I-terminated Si(100)-(2×1) (one I per dimer atom), etch step (*Si)2(*SiI)SiI + H2O(g) → (*Si)2SiI(OH) + *SiHI (H2O breaking the Si-Si dimer bond), periodic slab with a lateral area of 1.18 nm² | HSE06-D3(BJ)//r2SCAN+rVV10 with a ωB97M-V cluster correction (remark: not checked against measurements; includes the strain of a crowded layer) | adsorption energy ΔE$_{ads}$ of the unreacted species (more negative = more strongly bound) -0.17 eV | relative energy of the product (separated reactants = 0) 0.55 eV
hydroxylated α-cristobalite SiO$_2$(101) with 4.9 single silanols per nm², reaction O-SiMe2Cl* + O3 → O-SiMeCl(OOOMe)* (oxidant's insertion; following O-H* + SiMe2Cl2 → O-SiMe2Cl* + HCl; the grafted Si is bonded to one O of the surface), 1.63 nm² slab cell | rev-vdW-DF2//r2SCAN+rVV10 (remark: not checked against measurements) | E$_{ads}$ of the unreacted molecule (negative = bound) -0.07 eV | product energy referenced to the separated reactants -2.55 eV | reaction energy for the lowest-energy site found, from separated reactants to product -2.62 eV
hydroxylated α-Al2O3(0001), with 15.3 bridging OH per nm², reaction O-H* + Sb(OEt)3 → O-Sb(OEt)2* + EtOH (first ligand exchange), 1.37 nm² cell | rev-vdW-DF2//r2SCAN+rVV10 (remark: not checked against measurements) | E$_{ads}$ of the unreacted molecule (negative = bound) -1.15 eV | overall reaction energy, from separated reactants to separated products -0.49 eV | reaction energy at the most stable site found, from separated reactants to separated products -0.89 eV | reaction energy from separated reactants to adsorbed products, before desorption -0.53 eV | energy required to desorb the gaseous product 0.04 eV
chlorinated monoclinic HfO$_2$($\bar{1}$11) surface at a Cl coverage of 9.2 nm⁻², ligand transfer Cl* + HBr → Br* + HCl, which hands Br to a top Hf atom (originally bonded to 4 O and 3 Cl), lateral cell area of 1.31 nm² | RPBE//r2SCAN+rVV10 (remark: not checked against measurements; includes the strain of a crowded layer) | adsorption energy E$_{ads}$ prior to reaction, with negative values for exothermic adsorption 0.04 eV
clean GaAs(001) with the β2(2×4) reconstruction, reaction Sb(CH3)3(g) → Sb(CH3)2* + CH3* (dissociative adsorption; Sb(CH3)2 goes to the As atom and CH3 to the Ga atom) at a threefold atom at the trench's edge and the dimer atom that it bears (bare Ga and bare As), 2.55 nm² slab cell | rev-vdW-DF2//r2SCAN+rVV10 (remark: not checked against measurements) | E$_{ads}$ of the unreacted molecule (negative = bound) -0.99 eV | product energy referenced to the separated reactants -1.16 eV
otherwise clean AlN(10$\bar{1}$0) surface, reaction H2O(g) + H* → OH* + H2(g) (exchange with a surface group; the molecule's H atom bonds to the surface group's H atom, and the rest of the molecule stays on the surface) at a surface Al atom, 1.23 nm² slab cell | r2SCAN+rVV10 (remark: not checked against measurements) | E$_{ads}$ of the unreacted molecule (negative = bound) -1.58 eV | overall reaction energy, from separated reactants to separated products -1.22 eV | reaction energy from separated reactants to adsorbed products, before desorption -1.48 eV | energy required to desorb the gaseous product 0.26 eV
one-SH-one-H-per-dimer Ge(100)-(2×1) with all SH on the same side of the row, etch step (*Ge)2(*GeH)Ge(SH) + HF(g) → (*Ge)(*GeH)GeF(SH) + *GeH (HF breaking the Ge-Ge back bond), initial geometry of the site Ge: Ge–S 2.26 Å, Ge–Ge 2.45, 2.46 and 2.50 Å, 1.28 nm² in-plane cell | r2SCAN+rVV10 (remark: not checked against measurements) | adsorption energy E$_{ads}$ prior to reaction, with negative values for exothermic adsorption -0.53 eV | energy of reaction, separated reactants to product 0.37 eV | energy of reaction at the most stable site found, referenced to the separated reactants 0.13 eV